Compound, Symmetry, Method, Bulk elastic modulus [GPa], experiment
K3SrCaY3Mn4O16, P-1, r²SCAN, 118, -
GaIn3O6, "Pna2_1, no. 33", r²SCAN, 152, -
WHf7C8, "Fm-3m, no. 225", r²SCAN, 264, -
molybdenum trioxide, "R3c, no. 161", r²SCAN, 34, -
SrPbAl4O14B4, "R-3, no. 148", r²SCAN, 105, -
Pd29NiCs2S4, "P1, no. 1", r²SCAN, 74, -
Ti8K2Cs3O18, "Pm, no. 6", r²SCAN, 45, -
W5TiNaSi12N24, "Pmm2, no. 25", r2SCAN+rVV10, 105, -
CO2, I-42d, r2SCAN+rVV10, 164, "bulk modulus = 114 GPa (V (partially collapsed β-cristobalite), EOS fit to data up to 120 GPa, XRD equation of state)"
BaAs, "P-62m, no. 189", r²SCAN, 36, -
HfGa7In9MnCu18O36, "P3m1, no. 156", r²SCAN, 148, -
Cu2IrRhB2, "Cc, no. 9", r²SCAN, 202, -
Na5PS4Br2, "Amm2, no. 38", r2SCAN+rVV10, 24, -
In2Sr3BaO6Cl2, "Cmm2, no. 35", r2SCAN+rVV10, 83, -
CaBa2B6O12, "R-3, no. 148", r²SCAN, 56, -
IrIn6O12, "R-3, no. 148", r2SCAN+rVV10, 175, -